Calculated properties

formula & space group & system & theory & remark & result \\
\hline
B19 TiPd & Pmma & -1.2% uniaxial strain along [100] & SevenNet-l3i5 (machine-learned potential) & - & E(ε) − E(0) 0.710 meV per atom; uniaxial normal stress (compression negative) -1.210 GPa \\
C2H6N10O2 & P-1 & -2% biaxial strain in the (001) plane & r²SCAN+D4 & - & E(ε) − E(0) 1.547 meV per atom; average in-plane normal stress (+ tensile, − compressive) -1.518 GPa \\
Al4Pd5Y & P4/mmm & -1.5% uniaxial strain along [100] & PBEsol & doubtful: the k-mesh, or the interpolation on it, may be too coarse & E(ε) − E(0) 1.398 meV per atom; uniaxial normal stress (compression negative) -1.907 GPa \\
Cu2NbTi3 & P4/mmm & +2.4% biaxial strain in the (100) plane, other dimensions held & PBEsol & doubtful & E(ε) − E(0) 13.12 meV per atom \\
Al2In3Sb2As3 & Imm2 & +3% biaxial strain in the (010) plane & PET-OMat-S (machine-learned potential) & - & E(ε) − E(0) 14.92 meV per atom; average in-plane normal stress (+ tensile, − compressive) 2.640 GPa \\
tetragonal U3Si & - & +2.4% biaxial strain in the (100) plane & HSE06 & - & E(ε) − E(0) 22.50 meV per atom; average in-plane normal stress (+ tensile, − compressive) 7.617 GPa \\
C16H10HgN4S4 & C2 & -2.4% biaxial strain in the (001) plane & r²SCAN+D3(BJ) & - & E(ε) − E(0) 1.225 meV per atom; average in-plane normal stress (+ tensile, − compressive) -0.730 GPa \\
Nb4Ti2ZrHfGe4 & Amm2 & +2% uniaxial strain along [100], other dimensions held & MACE-MPA-0 (machine-learned potential) & - & E(ε) − E(0) 6.204 meV per atom; uniaxial normal stress (compression negative) 5.371 GPa \\